Formula, Symmetry, System, measured, Method, Remark, Result
orthorhombic Cu3 Ga2 Y1, "Cmmm, orthorhombic", -, -, r2SCAN, -, resistivity at 300 K 12.0 μΩ cm
trigonal Cs2 H6 Sn1, "P-3m1, trigonal", -, -, r2SCAN+SOC, doubtful, hole mass (harmonic mean over directions) 1.159 m_e
tetragonal Rh1 Ti2, "I4/mmm, tetragonal", -0.5% biaxial strain in the (100) plane, -, r2SCAN, -, lowest optical phonon at the zone centre (negative if imaginary) 176.1 cm⁻¹
chalcopyrite AgInSe2, "I-42d, tetragonal", -, "band gap = 1.24 eV (chalcopyrite, 300 K)", HISS, -, calculated smallest direct gap 1.249 eV